Computed values

monoclinic HfO$_{2}$, zirconium-for-hafnium substitution adjacent to a titanium-for-hafnium substitution, charge -2, spin 1, about C1 symmetry, nucleus: O with 3 Hf at 2.09 to 2.18 Å and 1 Ti at 2.29 Å, 2.29 Å from the atom with the most spin
functional: r²SCAN on HSE06 geometries
remark: in a test radical the isotropic part was over 25% off the all-electron value
isotropic part of the ¹⁷O hyperfine tensor: 0.08 MHz
anisotropic part b of the ¹⁷O hyperfine interaction (A∥ = a$_{iso}$ + 2b): 0.50 MHz

α-Al2O3 (R-3c), Mg on Al's site next to Y on Al's site, charge +1, spin 1, about C1 symmetry, nucleus: O with 4 Al at 1.88 to 2.05 Å, 2.44 Å from the atom with the most spin
functional: r²SCAN on HSE06 geometries
remark: in a test radical the isotropic part was over 25% off the all-electron value
isotropic part of the ¹⁷O hyperfine tensor: -15.0 MHz
anisotropic part b of the ¹⁷O hyperfine interaction (A∥ = a$_{iso}$ + 2b): -16.0 MHz